Calculated properties

Crystal; Space group; Case; Method; Remark; Result
initially clean Al(111) with 7.3 F atoms added per nm²; -; recoil ejection of F from the surface, topmost F, bonded to 1 surface Al atom, initial velocity along the outward normal, 0.83 nm² supercell, T = 0 K; r2SCAN molecular dynamics; "this method missed its lab check on differences between elements' cohesive energies; from the kinematics of one elastic head-on hit from behind, so not a sputtering threshold"; "minimum incident He ion energy to reach the recoil threshold 14.2 eV; minimum incident Ne ion energy to reach the recoil threshold 8.18 eV; minimum incident Ar ion energy to reach the recoil threshold 9.35 eV; minimum incident Kr ion energy to reach the recoil threshold 13.6 eV; minimum incident Xe ion energy to reach the recoil threshold 18.5 eV; threshold electron energy for knock-on ejection 66.4 keV"
TiB2; P6/mmm, No. 191; point defect Zn(Ti); PBEsol on r2SCAN geometries; "not checked against measurements; may not be converged with the cell's size"; dissolution energy of Zn with elemental bulk Zn and Ti as reference states 5.10 eV
Zn4SeS3; P-43m; interstitial Ta, an ordered alloy; HSE06 hybrid DFT; "a lower state may be missing; this method missed its lab check"; "highest stable charge state 3 e; lower end of the stable charge-state range -1 e"
the aqueous cleavage of the Si-O bond of Si(OH)3-OSi(OH)3 (a cluster model of SiO2) by water; -; 6 further explicit waters, in pure water, associative path; r2SCAN-D4/SMD//B3LYP-D4; "this method missed its lab check; in ωB97M-V/SMD it lies below a neighboring minimum, so is no barrier from that side"; "ΔG_TS1 relative to the sum of the isolated reactants (Si–O bond making, T = 25 °C) 32.6 kJ mol⁻¹; TS2 free energy referenced to the free reactants (H-transfer step, T = 25 °C) 44.7 kJ mol⁻¹; Gibbs energy ΔG of transition state 3 (hydrogen transfer step) with respect to infinitely separated reactants at 25 °C 48.3 kJ mol⁻¹; TS4 Gibbs energy ΔG referenced to the separate reactants at 25 °C (Si–O bond rupture) 52.9 kJ mol⁻¹"
zinc-blende SiGe; F-43m; Ni on Si's site, an ordered alloy, in its lowest form at each charge; HSE06 hybrid DFT; "the same atoms are lower as another defect; the spin is unsure; not checked against measurements"; "relaxation volume of the defect with charge 0 -3.8 Å^3; min. slope of formation energy vs. (001) biaxial tensile strain across orientational variants of the defect, charge 0 -48 meV/%; upper bound over defect orientations of the formation energy change per unit tensile biaxial strain in the (001) plane, defect charge 0 63 meV/%; dE_f/dε for uniaxial stress ∥ [110] (ε > 0 in tension, q = 0, min. over orientations) -23 meV/%; strain sensitivity of the defect formation energy under [110] uniaxial tensile stress, signed maximum over orientations (q = 0) 30 meV/%"
heavily Cd-doped γ-InSe (R3m), [Cd] = 5.3×10²⁰ cm⁻³ (3.12% of In sites); -; layered bulk, q = 0 dopants in a periodic supercell, site adjacent to 3 Se and 1 In on the −z side of its layer, cell fixed at the host r2SCAN+rVV10 lattice, dopant site 3m, spin-orbit coupling not included; TASK on r2SCAN+rVV10 geometries; "not checked against measurements; another form is close in energy, and other methods may prefer it"; "doping-induced valence band edge shift (aligned at the host cores) 0.080 eV; valence-band-edge spectral weight after doping 95 %; Cd character at the top of the valence band 2.2 %; conduction-band shift ΔEc relative to the undoped crystal, aligned at the host cores 0.056 eV; retained spectral weight at the conduction band minimum (CBM) 98 %; proportion of the CBM wavefunction residing on Cd 0.6 %"
elementary step AlHCl2* → AlCl2* + H* at the Al/Ru-terminated (110) surface of RuAl; -; -; rev-vdW-DF2; "this method missed its lab check; the top lies below the separated reactants or products"; "forward activation barrier from the adsorbed reactant 0.03 eV; apparent activation energy relative to the gas-phase reactant -2.89 eV"
amorphous GaZnO_x (Ga/Zn = 1/5); -; "O atom (bonded to 4 Zn; 2.90 Å from the defect) at an O vacancy holding one H (charge +1; as H on metal; the missing O was bonded to 2 Ga and 1 Zn; nearest metals Ga at 1.7 Å, Zn at 2.0 Å, Ga at 2.9 Å, Zn at 3.1 Å and Ga at 3.4 Å)"; r2SCAN meta-GGA; "such values missed their lab check; a learned potential made the glass"; "¹⁷O C_Q 2.56 MHz; asymmetry ηQ of the quadrupole coupling tensor 0.47"
4H-SiC; -; complex of hydrogen in an interstitial position and a vanadium substitutional on silicon, 4H polytype, charge +2, on the Si site with 4 C at 1.88 to 1.89 Å, atom: C with 1 H at 1.09 Å and 3 Si at 1.87 Å, 1.1 Å from the defect; r2SCAN ΔSCF; such values missed their lab check; "C 1s initial-state CLS vs. the equivalent site in defect-free bulk 0.88 eV; final-state contribution to the C 1s core-level shift relative to the same site in the perfect crystal 0.10 eV"
hydroxylated MgO(111), with 13.1 bridging OH per nm²; -; "reaction O-H* + Si2Cl6 → O-Si(SiCl3)Cl2* + HCl (first ligand exchange; SiCl3 = trichlorosilyl), 0.91 nm² supercell"; r2SCAN+rVV10; -; "zero-point correction to the activation barrier (from the start of the path) 0.01 eV; ΔZPE‡ relative to the separated reactants 0.01 eV; ΔZPE (separated reactants → separated products) -0.09 eV"
amorphous InGaO_x (In/Ga = 2/1); -; "O atom (bonded to 2 In and 1 Ga; 3.90 Å from the defect) at an O vacancy holding one H (charge +1; as H on metal; the missing O was bonded to 2 In and 1 Ga; nearest metals In at 1.9 Å, Ga at 2.0 Å, In at 2.5 Å, In at 3.4 Å and In at 3.4 Å)"; LAK on r2SCAN geometries; "such values missed their lab check; a learned potential made the glass"; ¹⁷O C_Q 4.27 MHz
cubic Y2O3; -; (N(O) + Al(Y)) complex, charge +2, C1 symmetry, atom: the defect's Al, with 3 O and 1 N as neighbours; r2SCAN meta-GGA; -; "largest eigenvalue of the on-site force-constant matrix (all other atoms held fixed) 27.4 eV/Å²; intermediate principal value of the onsite force-constant tensor Φii (all other atoms clamped) 22.6 eV/Å²; self-force constant along the softest principal axis with the rest of the lattice frozen 17.2 eV/Å²"
zinc-blende ZnS; F-43m; Ni on Zn's site, in its lowest form at each charge; DD-r2SCAN; not checked against measurements; "relaxation volume of the defect with charge 0 -1.3 Å^3; biaxial strain coefficient of the formation energy, (001) plane, tensile strain positive, charge state q = 0 5 meV/%; dE_f/dε for uniaxial stress ∥ [110] (ε > 0 in tension, q = 0, min. over orientations) -5 meV/%; strain sensitivity of the defect formation energy under [110] uniaxial tensile stress, signed maximum over orientations (q = 0) 10 meV/%"
x = 1.75 composition of a-SiOₓ modeled by Si40O70; -; one NH3 molecule, at one cell's bottleneck, in a ring of 7 Si and 7 O atoms, centred 1.78 Å from the nearest atom of the undisturbed glass, closest contact N to Si 1.93 Å; rev-vdW-DF2 on r2SCAN+rVV10 geometries; "not checked against measurements; the glass is a bond-switching model"; "gas permeation barrier, taken as the maximum insertion energy along the easiest path through the glass with respect to the free gas 0.54 eV; migration barrier from the lowest-energy site to the highest saddle point on the most favorable path through the glass 1.16 eV"
amorphous InZnO_x (In/Zn = 2/1); -; "O atom (bonded to 1 In and 3 Zn; 3.02 Å from the defect) at an O vacancy holding two H (charge 0; as two H on metals; the missing O was bonded to 1 In and 2 Zn; nearest metals Zn at 2.0 Å, In at 2.1 Å, Zn at 2.3 Å, In at 3.4 Å and In at 3.4 Å)"; LAK on r2SCAN geometries; "such values missed their lab check; a learned potential made the glass"; ¹⁷O C_Q 2.51 MHz
glassy HfAl2O5; -; reaction Al-O + H2 → Al-H + H-O of one molecule with one Al-O bond, bond with min. ETS among those tested; r2SCAN+rVV10; "barely checked against measurements; a learned potential made the glass; probably about 0.2 eV too low, to judge by coupled cluster on molecules; the search is unsure in glasses with a metal"; reaction barrier measured from the molecule's most stable state beside the bond 0.20 eV
HfO2; Pca2_1, No. 29; (Ti(Hf) + Mg(Hf)) complex, charge -1, spin 1/2, about C1 symmetry, nucleus: O with 3 Hf at 2.05 to 2.15 Å, 2.76 Å from the atom with the most spin; PBEsol on HSE06 geometries; "this charge is never the stable one; the electron may be partly the host's own"; "isotropic part of the ¹⁷O hyperfine tensor -3.69 MHz; ¹⁷O dipolar hyperfine coupling T (A∥ = a_iso + 2T) -4.63 MHz; ¹⁷O quadrupolar coupling constant CQ 2.02 MHz; integrated spin magnetization in the atom's Voronoi volume 0.027 electrons"
Nb; Im-3m, No. 229; substitutional Zn on the Nb site at the 1/2⟨111⟩ 71° mixed dislocation, b = 1/2⟨111⟩, line direction ⟨111⟩, slip plane (110), defect spacing of 8.5 Å along the line; DFT (PBEsol); the same calculation in r2SCAN missed its lab check in other metals; binding energy to the dislocation (positive = attractive) 0.41 eV
Y_Ru substitutional defect in amorphous Ru50Zr50; -; averaged over the different sites; PBEsol on r2SCAN geometries; "not checked against measurements; a learned potential made the glass"; E_f of the substitutional defect relative to bulk Y and bulk Ru 1.30 eV
amorphous In-Ga-Zn oxide (In:Ga:Zn = 1:3:6); -; "Zn atom (neighbours O at 1.92, 2.09 and 2.15 Å; H at 1.62 Å; nearest metal Ga at 2.85 Å; 1.62 Å from the defect) at an O vacancy holding one H (charge -1; as H on metal; the missing O was bonded to 3 In and 1 Zn; nearest metals In at 2.1 Å, Zn at 2.3 Å, In at 2.4 Å, In at 2.4 Å and In at 3.1 Å)"; r2SCAN meta-GGA; "not checked against measurements; a learned potential made the glass; it may ionize in a larger cell; metals trap two of the electrons, and in HSE06 such forms are almost never as stable as charge +1; without the cell's charged background, about 0.2 eV higher per unit of positive charge; with the core hole its sign may differ"; "Zn 1s BE shift (initial state only) vs. mean Zn BE of the defect-free film 0.69 eV; initial-state ΔBE(Zn 1s) vs. the same atom without the defect 0.48 eV"
Si adatom layer on the (100) face of iridium; -; surface cell area 1.19 nm²; rev-vdW-DF2; lies above a mixture of thinner and denser layers in rev-vdW-DF2; "electron work function at a surface coverage of 8.4 nm⁻² 5.11 eV; layer-averaged Bader charge of the adsorbates at a surface density of 8.4 nm⁻² 0.78 e"
clean Mo(110) surface; -; "band of the bend of CH bonded to two C and Mo (mixed with the in-plane vibration of H bonded to three Mo; the 2nd highest in wavenumber of 3 such; one mode per cell) at the reacting site after the step C5H5* → C5H4* + H* (earlier: Cp is adsorbed alone), cell area 1.1 nm²"; r2SCAN+rVV10; "such values missed their lab check in r2SCAN+rVV10; the product may have lower forms"; ν̃_harm 854 cm⁻¹
diffusion of the interstitial N along the coincidence interface of RuAl(110) with Si-terminated 3C-SiC(111); -; periodic interface cell with 13:20 surface cells, 16.1° between the lattices, SiC strain 0.8% × -1.3%; r2SCAN meta-GGA; "this method missed its lab check; an idealized interface"; energy of the defect at the boundary minus that of the same defect in bulk RuAl -1.38 eV
InAl3P4; P-43m, No. 215; point defect Ar(i), atomically ordered alloy; r2SCAN with HSE06 band edges; "the carriers may be the host's own; a lower state may be missing"; "highest stable charge state 2 e; lower end of the stable charge-state range 0.00 e"
amorphous In-Ga-Zn oxide (In:Ga:Zn = 2:1:3); -; "O atom (bonded to 2 In and 2 Zn; 3.47 Å from the defect) at an O vacancy holding one H (charge +1; as H on metal; the missing O was bonded to 2 In, 1 Ga and 1 Zn; nearest metals Ga at 1.7 Å, In at 2.2 Å, In at 2.5 Å, Zn at 2.5 Å and Ga at 3.2 Å)"; r2SCAN meta-GGA; "such values missed their lab check; a learned potential made the glass"; "¹⁷O C_Q -2.45 MHz; asymmetry ηQ of the quadrupole coupling tensor 0.46"
reaction HfCpNCl* → HfNCl* + (Cp)* on Hf/N-terminated HfN(100); -; -; harmonic transition-state theory on r2SCAN+rVV10//rev-vdW-DF2; "the same calculation in rev-vdW-DF2 missed its lab check on barriers; the saddle has no imaginary mode on a rigid slab; close to its periodic image, so may depend on the cell's size; the barrier may be too low, as DFT didn't follow the whole path; DFT didn't follow the whole path"; "200 °C forward rate constant, log10(k/s⁻¹) -2.3; 300 °C forward rate constant, log10(k/s⁻¹) 0.4; 400 °C forward rate constant, log10(k/s⁻¹) 2.3; log10 of the backward rate constant in site⁻¹ s⁻¹ at 300 °C and unit coverages 3.0"
Si2CN4; Aea2, No. 41; point defect Ta(C); r2SCAN with HSE06 band edges; "the carriers may be the host's own; a charge may not be stable; this method missed its lab check"; lower end of the stable charge-state range -3 e
amorphous GaZnO_x (Ga/Zn = 2/1); -; "O atom (bonded to 1 Ga and 3 Zn; 3.51 Å from the defect) at interstitial H (charge +1; as a hydroxyl; nearest metals Ga at 2.4 Å, Zn at 2.5 Å, Ga at 2.6 Å, Ga at 3.0 Å and Ga at 3.1 Å)"; r2SCAN meta-GGA; "such values missed their lab check; a learned potential made the glass; the sign means little, as η is near 1"; "¹⁷O C_Q 2.90 MHz; asymmetry ηQ of the quadrupole coupling tensor 0.93"
gas-phase reaction Rh(C2H4)2(acac) + CH4 → RhH(C2H4)2(acac)(CH3); -; acac: acetylacetonate; transition-state theory with Eckart tunneling on PBE0-D3(BJ)//ωB97X-D3(BJ); "the same calculation in ωB97M-V missed its lab check on rates; may be far slower at low pressure"; "common logarithm of the high-pressure limiting rate coefficient in cm³ molecule⁻¹ s⁻¹ at 100 °C -34.9; common logarithm of the high-pressure limiting rate coefficient in cm³ molecule⁻¹ s⁻¹ at 200 °C -30.1; common logarithm of the high-pressure limiting rate coefficient in cm³ molecule⁻¹ s⁻¹ at 300 °C -27.0; common logarithm of the high-pressure limiting rate coefficient in cm³ molecule⁻¹ s⁻¹ at 400 °C -24.8"
reaction Rh(C2H4)(Cp)* → Rh(Cp)* + C2H4* on Rh(100); -; -; harmonic transition-state theory on RPBE//rev-vdW-DF2; the barrier may be far too high, as the path may not begin at the reactant's lowest pose; log10 of the backward rate constant in site⁻¹ s⁻¹ at 300 °C and unit coverages 2.5
Ga/Lu co-doped rocksalt AlN with 12.5% Ga and 12.5% Lu on the cation sites; -; relaxed lattice parameters and positions (zero stress), one Al36Ga6Lu6N48 SQS, no configurational averaging; HSE06 on r2SCAN+rVV10 geometries; this method missed its lab check; theoretical energy gap (counting any defect levels) 4.11 eV
Mo3Al; Pm-3n; free-standing 0.97 nm diameter [100] nanowire, 24 atoms per repeat, as Al6Mo18; RPBE on rescaled r2SCAN geometries; functionals differ widely on its moments; N(EF) 0.817 states/(eV atom)